Relaxed structures from a DFT study of CH2NH adsorbed on Al-terminated Ni2Al3(10-11)

They can include metastable forms and reference structures, such as a clean host or a free molecule. Learned potentials proposed many of the starting structures, and made any amorphous part.

A slab (Al60CH3NNi30), relaxed in rev-vdW-DF2 with the first 50 atoms held:
95
Lattice="11.7163 0 0 -5.5533 10.3166 0 0 0 25" pbc="T T F"
Al 5.361 1.13 6
Al 1.908 3.193 6
Al -1.546 5.256 6
Al 6.716 7.32 6
Al 3.262 9.383 6
Al 2.685 0.572 6.107
Al 8.154 1.882 6.054
Al -0.769 2.635 6.107
Al 4.7 3.946 6.054
Al 7.493 4.698 6.107
Al 1.246 6.009 6.054
Al 4.039 6.762 6.107
Al -2.208 8.072 6.054
Al 0.585 8.825 6.107
Al 6.055 10.136 6.054
Ni 9.837 0.777 7.418
Ni 6.383 2.841 7.418
Ni 2.929 4.904 7.418
Ni -0.524 6.967 7.418
Ni -3.978 9.031 7.418
Ni 7.162 0.221 7.528
Ni 3.708 2.284 7.528
Ni 0.254 4.348 7.528
Ni -3.2 6.411 7.528
Ni 5.063 8.474 7.528
Al 2.598 0.427 8.839
Al -0.856 2.49 8.839
Al 7.407 4.553 8.839
Al 3.953 6.617 8.839
Al 0.499 8.68 8.839
Al 5.391 1.179 8.892
Al 8.184 1.932 8.946
Al 1.937 3.243 8.892
Al 4.73 3.995 8.946
Al -1.517 5.306 8.892
Al 1.276 6.059 8.946
Al 6.746 7.369 8.892
Al -2.178 8.122 8.946
Al 3.292 9.433 8.892
Al 6.085 10.185 8.946
Ni 7.074 0.074 10.257
Ni 3.62 2.138 10.257
Ni 0.166 4.201 10.257
Ni -3.287 6.264 10.257
Ni 4.975 8.328 10.257
Ni 0.945 1.582 10.366
Ni 9.207 3.645 10.366
Ni 5.753 5.708 10.366
Ni 2.299 7.771 10.366
Ni -1.155 9.835 10.366
Al 1.187 5.943 11.641
Al -2.255 7.987 11.627
Al 6.005 10.043 11.643
Al 2.635 0.466 11.73
Al 5.436 1.244 11.701
Al 8.12 1.791 11.659
Al -0.843 2.525 11.706
Al 1.961 3.296 11.741
Al 4.646 3.862 11.654
Al 7.414 4.555 11.715
Al 3.973 6.668 11.741
Al 6.776 7.405 11.749
Al -1.505 5.339 11.781
Al 0.521 8.73 11.761
Al 3.306 9.481 11.782
Ni 0.864 1.427 13.12
Ni 9.912 0.866 13.213
Ni 9.086 3.439 13.245
Ni 2.974 4.975 13.232
Ni 5.642 5.544 13.181
Ni 2.175 7.614 13.235
Ni -3.955 9.102 13.235
Ni -1.292 9.619 13.21
Ni 6.452 2.896 13.319
Ni -0.497 7.024 13.278
Al 5.158 1.199 14.331
Al 1.979 3.118 14.427
Al 1.094 5.71 14.413
Al 6.567 7.386 14.442
Al -2.453 7.722 14.387
Al 2.636 0.53 14.534
Al 8.011 1.553 14.472
Al -0.702 2.657 14.472
Al 4.586 3.779 14.465
Al 7.544 4.84 14.456
Al -1.535 5.193 14.494
Al 3.453 9.277 14.485
Al 5.981 10.03 14.469
Al 3.99 6.705 14.556
Al 0.506 8.785 14.571
N 8.035 0.063 15.801
C 1.245 9.662 16.263
H 8.65 0.315 16.59
H 6.109 0.028 16.792
H 1.537 8.873 16.981

A slab (Al60CH3NNi30), relaxed in rev-vdW-DF2 with the first 50 atoms held:
95
Lattice="11.7163 0 0 -5.5533 10.3166 0 0 0 25" pbc="T T F"
Al 5.361 1.13 6
Al 1.908 3.193 6
Al -1.546 5.256 6
Al 6.716 7.32 6
Al 3.262 9.383 6
Al 2.685 0.572 6.107
Al 8.154 1.882 6.054
Al -0.769 2.635 6.107
Al 4.7 3.946 6.054
Al 7.493 4.698 6.107
Al 1.246 6.009 6.054
Al 4.039 6.762 6.107
Al -2.208 8.072 6.054
Al 0.585 8.825 6.107
Al 6.055 10.136 6.054
Ni 9.837 0.777 7.418
Ni 6.383 2.841 7.418
Ni 2.929 4.904 7.418
Ni -0.524 6.967 7.418
Ni -3.978 9.031 7.418
Ni 7.162 0.221 7.528
Ni 3.708 2.284 7.528
Ni 0.254 4.348 7.528
Ni -3.2 6.411 7.528
Ni 5.063 8.474 7.528
Al 2.598 0.427 8.839
Al -0.856 2.49 8.839
Al 7.407 4.553 8.839
Al 3.953 6.617 8.839
Al 0.499 8.68 8.839
Al 5.391 1.179 8.892
Al 8.184 1.932 8.946
Al 1.937 3.243 8.892
Al 4.73 3.995 8.946
Al -1.517 5.306 8.892
Al 1.276 6.059 8.946
Al 6.746 7.369 8.892
Al -2.178 8.122 8.946
Al 3.292 9.433 8.892
Al 6.085 10.185 8.946
Ni 7.074 0.074 10.257
Ni 3.62 2.138 10.257
Ni 0.166 4.201 10.257
Ni -3.287 6.264 10.257
Ni 4.975 8.328 10.257
Ni 0.945 1.582 10.366
Ni 9.207 3.645 10.366
Ni 5.753 5.708 10.366
Ni 2.299 7.771 10.366
Ni -1.155 9.835 10.366
Al 8.123 1.808 11.645
Al 4.676 3.86 11.648
Al 1.989 3.318 11.672
Al 7.428 4.548 11.713
Al 1.175 5.935 11.655
Al 3.981 6.658 11.712
Al -2.267 8.012 11.653
Al 0.482 8.703 11.718
Al 3.301 9.484 11.739
Al 5.995 10.033 11.662
Al 2.654 0.471 11.772
Al 5.443 1.213 11.775
Al -0.838 2.556 11.762
Al -1.517 5.355 11.792
Al 6.782 7.402 11.768
Ni 0.858 1.422 13.04
Ni 9.876 0.838 13.199
Ni 2.987 5.015 13.204
Ni 5.654 5.524 13.217
Ni 2.191 7.613 13.166
Ni 6.438 2.936 13.286
Ni 9.133 3.392 13.336
Ni -0.472 7.038 13.302
Ni -3.957 9.122 13.268
Ni -1.33 9.639 13.337
Al 1.841 3.24 14.281
Al 7.932 1.498 14.385
Al 4.505 3.696 14.429
Al 7.623 4.863 14.422
Al -2.452 7.657 14.386
Al 0.659 8.964 14.44
Al 3.322 9.328 14.422
Al 5.223 1.169 14.472
Al -1.361 5.071 14.489
Al 1.183 5.839 14.475
Al 4.043 6.784 14.491
Al 6.617 7.374 14.462
Al 5.927 9.997 14.553
Al 2.525 0.593 14.699
Al -0.657 2.362 14.711
N -0.021 0.933 16.053
C 1.434 0.852 16.452
H 11.085 0.794 16.869
H 1.74 1.75 17.016
H -3.984 10.298 17.119

A slab (Al60CH3NNi30), relaxed in rev-vdW-DF2 with the first 50 atoms held:
95
Lattice="11.7163 0 0 -5.5533 10.3166 0 0 0 25" pbc="T T F"
Al 5.361 1.13 6
Al 1.908 3.193 6
Al -1.546 5.256 6
Al 6.716 7.32 6
Al 3.262 9.383 6
Al 2.685 0.572 6.107
Al 8.154 1.882 6.054
Al -0.769 2.635 6.107
Al 4.7 3.946 6.054
Al 7.493 4.698 6.107
Al 1.246 6.009 6.054
Al 4.039 6.762 6.107
Al -2.208 8.072 6.054
Al 0.585 8.825 6.107
Al 6.055 10.136 6.054
Ni 9.837 0.777 7.418
Ni 6.383 2.841 7.418
Ni 2.929 4.904 7.418
Ni -0.524 6.967 7.418
Ni -3.978 9.031 7.418
Ni 7.162 0.221 7.528
Ni 3.708 2.284 7.528
Ni 0.254 4.348 7.528
Ni -3.2 6.411 7.528
Ni 5.063 8.474 7.528
Al 2.598 0.427 8.839
Al -0.856 2.49 8.839
Al 7.407 4.553 8.839
Al 3.953 6.617 8.839
Al 0.499 8.68 8.839
Al 5.391 1.179 8.892
Al 8.184 1.932 8.946
Al 1.937 3.243 8.892
Al 4.73 3.995 8.946
Al -1.517 5.306 8.892
Al 1.276 6.059 8.946
Al 6.746 7.369 8.892
Al -2.178 8.122 8.946
Al 3.292 9.433 8.892
Al 6.085 10.185 8.946
Ni 7.074 0.074 10.257
Ni 3.62 2.138 10.257
Ni 0.166 4.201 10.257
Ni -3.287 6.264 10.257
Ni 4.975 8.328 10.257
Ni 0.945 1.582 10.366
Ni 9.207 3.645 10.366
Ni 5.753 5.708 10.366
Ni 2.299 7.771 10.366
Ni -1.155 9.835 10.366
Al -2.252 7.983 11.65
Al 6.006 10.055 11.63
Al 2.618 0.442 11.691
Al 8.079 1.76 11.699
Al -0.852 2.469 11.652
Al 4.657 3.866 11.65
Al 7.408 4.583 11.71
Al 1.178 5.931 11.659
Al 3.954 6.628 11.711
Al 5.398 1.234 11.757
Al 1.961 3.291 11.774
Al -1.507 5.335 11.812
Al 6.764 7.421 11.768
Al 0.525 8.716 11.758
Al 3.334 9.462 11.76
Ni 9.118 3.484 13.044
Ni 0.868 1.389 13.178
Ni 5.622 5.54 13.234
Ni 2.176 7.589 13.228
Ni -3.936 9.161 13.232
Ni -1.249 9.63 13.214
Ni 9.854 0.884 13.266
Ni 6.488 2.899 13.273
Ni 2.991 4.992 13.299
Ni -0.513 7 13.313
Al -0.685 2.722 14.329
Al 2.814 0.674 14.426
Al 5.594 1.013 14.42
Al 4.569 3.592 14.396
Al 1.048 5.683 14.433
Al -2.424 7.785 14.411
Al 3.055 9.534 14.437
Al 5.819 9.834 14.367
Al 1.938 3.155 14.481
Al 7.475 4.739 14.473
Al 4.092 6.941 14.454
Al 6.723 7.331 14.467
Al -1.638 5.143 14.631
Al 0.53 8.735 14.575
Al 8.238 1.972 14.767
N 8.666 4.563 16.004
C 8.601 3.118 16.455
H 8.521 5.214 16.787
H 9.525 2.837 16.993
H 7.766 3.016 17.17
